Simulation summary

BaCa2In4Sr (space group R-3m, rhombohedral) by r²SCAN => modulus of rigidity 17.9 GPa, elastic modulus (E) 45.2 GPa, Poisson's ratio 0.26, calculated density 4.93 g/cm³, bulk modulus (K) 32.1 GPa, A^U 0.98
Co2FeGa2Ir2Ti (space group P-4m2, tetragonal) by r²SCAN => number of electrons in occupied 3d states per Ti atom 2.9, centroid of the occupied Ti 3d PDOS (EF = 0) -2.93 eV, number of electrons in occupied 3d states per Fe atom 6.5, centroid of the occupied Fe 3d PDOS (EF = 0) -3.79 eV, number of electrons in occupied 3d states per Co atom 7.8, centroid of the occupied Co 3d PDOS (EF = 0) -2.33 eV
BaIrO6Sr2 (space group P2_1/c, monoclinic) by r2SCAN shifted to the HSE06 gap => calculated blueshift of the absorption onset from the bandgap 0.10 eV, optical absorption edge at 10 μm⁻¹ (direct transitions only) 2.46 eV, α_direct at λ = 589 nm 0.00 per μm, η_max of an ideal 0.5 μm thick solar cell (direct transitions only) 15.0 %
H9KMg3Rb2 (space group R-3m, rhombohedral) by r²SCAN => average electron effective mass 0.42 m₀
PuRaS3 (space group Pnma, orthorhombic) by r2SCAN+rVV10 => μ_Pu 3.97 μB
Al2Cu4Pa (space group I4/mmm, tetragonal) by r²SCAN => principal component of the electric field gradient at the copper site 1.35 ×10²¹ V/m², η of the EFG at Cu 0.07, magnitude of e²qQ/h at the Cu site 7.17 MHz, maximum copper nuclear quadrupole resonance (NQR) frequency 3.59 MHz, principal component of the electric field gradient at the aluminum site 0.00 ×10²¹ V/m²
CoRu4Sc5 (space group P4/mmm, tetragonal) by r²SCAN => modulus of rigidity 59.1 GPa, elastic modulus (E) 155 GPa, Poisson's ratio 0.31, calculated density 7.08 g/cm³, bulk modulus (K) 139 GPa, A^U 0.48
ordered Zr0.25Ti0.75V2 (space group Cm, monoclinic) by r²SCAN => magnetization M 0.00 μB/atom
Co2Mg2Y7 (space group Imm2, orthorhombic) by r²SCAN => elastic modulus c11 75.2 GPa, elastic modulus c12 28.6 GPa, elastic modulus c13 28.7 GPa, elastic modulus c22 72.3 GPa, elastic modulus c23 34.5 GPa, elastic modulus c33 62.7 GPa
ordered ZnSe0.75S0.25 (space group P-43m, cubic) by r²SCAN => slope of Eg versus pressure 61.6 meV/GPa, calculated volumetric deformation potential of the energy gap -4.20 eV, calculated direct-gap volume deformation potential aV -4.20 eV, bulk modulus (K) 68.1 GPa
Mn2Cr3O12 (space group P21/c) by r2SCAN+U => atomic volume 13.9 Å3/atom
C20H14ClN (space group P-1) by r2SCAN+rVV10 => slope of Eg versus pressure -87.4 meV/GPa, calculated volumetric deformation potential of the energy gap 0.85 eV, calculated direct-gap volume deformation potential aV 0.84 eV, bulk modulus (K) 9.7 GPa
In6O12Pu (space group R-3, rhombohedral) by r2SCAN+U => principal component of the electric field gradient at the indium site -11.2 ×10²¹ V/m², η of the EFG at In 0.71, magnitude of e²qQ/h at the In site 210 MHz, maximum indium nuclear quadrupole resonance (NQR) frequency 33.5 MHz
MgO6OsSr (space group P312, trigonal) by r²SCAN => magnitude of e²qQ/h at the Mg site 0.452 MHz, maximum magnesium nuclear quadrupole resonance (NQR) frequency 0.136 MHz, principal component of the electric field gradient at the oxygen site -4.98 ×10²¹ V/m², η of the EFG at O 0.71, magnitude of e²qQ/h at the O site 3.08 MHz, maximum oxygen nuclear quadrupole resonance (NQR) frequency 0.856 MHz
C24H44N2O4 (space group P-1) by r2SCAN+rVV10 => E_hull 87 meV/atom, cohesive energy (E_coh) 4.43 eV per atom, calculated density 1.20 g/cm³
CsNa2Pb2Br7 (space group I4/mmm) by r2SCAN+rVV10 => ab-plane effective electron mass 0.23 m₀, conduction-band effective mass along c 2.2 m₀